DFT results

| compound | space group | method | mixing enthalpy with respect to R3 ScIn₃O₆ and R3 ScGa₃O₆ [meV atom⁻¹] |
|---|---|---|---|
| ScInGa2O6 | R3 | WC | 8.228 |